Computed values

| Formula | Space group | Functional | Energy of formation [eV/atom] |
|---|---|---|---|
| hexagonal ScSH | P-6m2 | TM | -1.5 |